We ran r2SCAN on Mg2InBi (Pmmn) (remark: doubtful) and found that its near-Fermi-level density of states (DOS, window half-width ≈ 0.4 eV) is 0.418 states/eV per atom.
We ran r2SCAN on the (11-20) surface of Ca2AgAuAs2 (P-6m2) (8.8 Å film) and found that its surface energy per unit area is 0.86 J/m2.
We ran PBEsol on a neutral Va(La) center (next to 6 Ni and 12 Pt) in LaPt4Ni (P-31m) (36-atom cell, from the pure elements) and found that its defect formation energy is 6.13 eV.
When Ta5W (P4/mmm) is calculated with r2SCAN, the atomic volume is 17.6 A^3/atom.
When the Sr4Ca3 (110) surface (I4/mmm) (9.7 Å film) is calculated with optB88-vdW (remark: doubtful: it includes the strain energy of another functional's geometry), the surface energy per unit area is 0.43 J/m2.
When a neutral Lu(Y) center (site 1 of 2) in LaY2Lu3O9 (Cm) (30-atom cell, from the pure elements) is calculated with r2SCAN, the defect formation energy is 0.16 eV.
We ran LDA on Al2Ga2TeSeS2 (Cm) and found that its ΔHf is -0.62 eV per atom.
When Li substituting for Ti in Ti2C (I41/amd) (1 in 16) is calculated with r2SCAN (remark: doubtful: it includes the strain energy of another functional's geometry), the substitutional energy is 2.58 eV.